DFT results

| formula | symmetry | method | atomic volume [Å³ per atom] |
|---|---|---|---|
| PdNiSn | P4$_{2}$/mmc, No. 131 | PET-OMat-S (machine-learned potential) | 17.6 |